Calculated properties

VCuGa2 (space group P4/mmm) by DFT-PBEsol -> resistivity times mean free path, ρλ (mean over directions) 16.78 10⁻¹⁶ Ω m², resistivity times mean free path, ρλ (in the basal plane) 17.51 10⁻¹⁶ Ω m², resistivity times mean free path, ρλ (along c) 15.49 10⁻¹⁶ Ω m², Poisson's ratio (Hill average) 0.272, longitudinal speed of sound in a polycrystal 5.704 km/s, transverse speed of sound in a polycrystal 3.192 km/s
AgIn5Se8 (space group P-42m) by PET-MAD-S 1.6 (machine-learned potential) -> mean lattice thermal conductivity at 300 K 1.963 W/(m K), lattice thermal conductivity across the c axis at 300 K 2.429 W/(m K), lattice thermal conductivity along the c axis at 300 K 1.030 W/(m K), mean lattice thermal conductivity at 300 K with a single isotope of each element 1.978 W/(m K)